At the LDA level, Heusler MnPd2In (under 5 GPa) shows a wavenumber of the lowest-lying optical phonon at the Brillouin zone centre (negative if imaginary) of 135.6 cm^-1. At the r2SCAN level, Cd4MgS5 (cadmium magnesium sulfide) (space group No. 119) shows a wavenumber of the lowest-lying optical phonon at the Brillouin zone centre (negative if imaginary) of 43.17 cm^-1.